Q: What does r2SCAN give for Cs2CdP2O7 (Pnma)?
A: The ΔE_f is -2.3 eV/atom.

Task: estimate the PBE result for Ba4CdSi6 (P-6m2).
Answer: ΔE_f -0.4 eV/atom

Q: What does PBEsol give for Na2MgGeO4 (I-4)?
A: The ΔE_f is -2.0 eV/atom.

Task: estimate the PBEsol result for BaAg2CuTe3 (C2/m).
Answer: ΔE_f -0.5 eV/atom

Task: estimate the r2SCAN result for ZnBe2N2 (R-3m).
Answer: ΔE_f -0.7 eV/atom

Q: What does r2SCAN give for K4MgCl6 (R-3c)?
A: The ΔE_f is -2.2 eV/atom.

Task: estimate the r2SCAN result for Lu2ZrO5 (I-4m2).
Answer: ΔE_f -3.7 eV/atom

Task: estimate the r²SCAN+rVV10 result for RbBr5 (P63/mmc).
Answer: ΔE_f -0.6 eV/atom

As measured, ZrI2 (phase not stated) has a formation enthalpy of -259.41 kJ/mol, or -0.89619 eV/atom (298 K).
Q: What does vdW-DF3-opt2 give for ZrI2 (Pnma)?
A: The ΔE_f is -0.9 eV/atom.

Q: What does r²SCAN+rVV10 give for AgAlTe2 (I-42d)?
A: The ΔE_f is -0.4 eV/atom.

Q: What does PBE give for YRu2B2C (I4/mmm)?
A: The ΔE_f is -0.3 eV/atom.

Task: estimate the r2SCAN result for Na5Bi2H (Immm).
Answer: ΔE_f -0.3 eV/atom